compound; space group; system; method; remark; yttrium-89 principal hyperfine coupling closest to zero [MHz]; intermediate-magnitude principal value of the ⁸⁹Y hyperfine tensor [MHz]; largest-magnitude principal component of A(⁸⁹Y) [MHz]
cubic Y2O3; Ia-3, no. 206; nearest-neighbor N_O–V_Y pair, charge -3, spin 1/2, on the Y site with 6 O at a mean 2.28 Å, about C1 symmetry, nucleus: Y with 1 N at 2.23 Å and 5 O at 2.23 to 2.43 Å, 2.23 Å from the atom with the most spin; HSE06 hybrid DFT; the isotropic part lacks core polarization; 8.68; 10.2; 11.0